First-principles data

When the reaction N(surface) + 3 HF(g) → 3 F(surface) + NH3(g) on F-modified GaN(0001) surface (3 F per 4 top Ga) after exchanging 1.9 N per nm² for 3 F each (1.05 nm^2 surface supercell) is calculated with HSE06//r2SCAN+rVV10 (remark: not checked against measurements; the polar slab has an unscreened field), the mean ΔE_rxn from zero up to this coverage is -2.12 eV and the mean energy change of the reaction on going from 1.0 nm⁻² to this coverage is -1.86 eV.
When B on Si's site next to Hf on Si's site in alpha-quartz SiO2 (P3221) (charge 0, spin 1/2, about C1 symmetry, nucleus: Si with 4 O at 1.61 to 1.63 Å, 3.89 Å from the atom with the most spin) is calculated with DD-PBE0 on HSE06 geometries (remark: the isotropic part lacks core polarization), the isotropic HFCC of ²⁹Si is 1.50 MHz and the ²⁹Si anisotropic hyperfine parameter b (with A∥ = a + 2b) is -0.15 MHz.
We ran DD-PBE0 on HSE06 geometries on Tc substituting for Hf in monoclinic hafnium oxide (charge -1, spin 1, about C1 symmetry, nucleus: O with 3 Hf at 2.12 to 2.23 Å and 1 Tc at 2.23 Å, 2.23 Å from the atom with the most spin) and found that its ¹⁷O A_iso is -6.57 MHz, its ¹⁷O anisotropic hfi parameter (A∥ − a)/2 is -1.92 MHz, its e²qQ/h for ¹⁷O is -1.36 MHz and its ∫(ρ↑ − ρ↓) dV over the atom's Voronoi cell is 0.028 electrons.
We ran DFT (PBEsol) on magnesium cluster containing 6 atoms, supported on tantalum(110) (no chemical reaction with the support) (remark: the same calculation in r2SCAN+rVV10 missed its lab check; a larger cell may hold a lower, longer shape) and found that its heaped or upright minus flat-lying energy difference is 0.93 eV.